crystal; symmetry; system; method; remark; result
AuSnBi; #216; -; LDA; -; cell volume per atom 26.0 Å³/atom
Mg4SiGeO8; P3m1; -; PBEsol; -; cell volume per atom 10.7 Å³/atom
CaFe2Si2; I4/mmm; -1% uniaxial strain along [100]; HSE12; -; "density of states N(E) averaged over approximately E_F ± 0.2 eV 0.312 states/eV per atom; spin polarization near the Fermi level -22.75 %; maximum local spin moment 3.190 μB"
MgZnTe2; #122; +1% biaxial strain parallel to (110); PET-OMAD-S (machine-learned potential); -; "E_strain 1.371 meV per atom; average in-plane stress (tensile positive) 0.702 GPa"
Cd3Hg2Zn3S8; #156; -; PET-MAD-S 1.6+D3(BJ) (machine-learned potential); -; incompressibility 65 GPa
CaBaTi2O6; #38; -; r2SCAN; -; computed E_g 2.48 eV
orthorhombic BaSi2; -; +1% [001] uniaxial strain; PBEsol; -; lowest Γ-point phonon frequency excluding acoustic modes (imaginary reported as negative) 54.34 cm-1
GaIn4As3P2; #160; at 3 GPa; PBEsol; without LO-TO splitting; highest phonon wavenumber at q = 0 (without LO–TO splitting) 337 cm-1
RbYSe2; R3m; -; PBEsol; -; computed E_g 1.91 eV
MoPd4; #166; +1.5% biaxial strain parallel to (0001); PBEsol; -; cell volume per atom 14.9 Å³/atom
HgGa4P4Se; #160; +1.5% biaxial strain parallel to (0001); PBEsol; -; "E_strain 4.653 meV per atom; average in-plane stress (tensile positive) 2.260 GPa"
BaSrHf3Se8; #8; -; r2SCAN; without LO-TO splitting; highest phonon wavenumber at q = 0 (without LO–TO splitting) 214 cm-1